DFT results

* Cr2VO5 in Cm: r²SCAN+U mean atomic volume 11 Å3/atom
* Be8BC2N in P4/mmm: r2SCAN meta-GGA mean atomic volume 7 Å3/atom
* SbNS2F6 in C2/m: r²SCAN+rVV10 mean atomic volume 16 Å3/atom
* LiMg8Mn2ScV3O15 in P1: r²SCAN+U mean atomic volume 10 Å3/atom
* Ti4Fe3Pd4Sn4 in P-43m: r2SCAN meta-GGA mean atomic volume 17 Å3/atom
* Ni2WO4(O2) in Pc: r²SCAN+U mean atomic volume 10 Å3/atom
* HfZrSnO5 in Cmc21: r²SCAN+rVV10 mean atomic volume 15 Å3/atom
* La4CuP4O in Cm: r²SCAN+rVV10 mean atomic volume 23 Å3/atom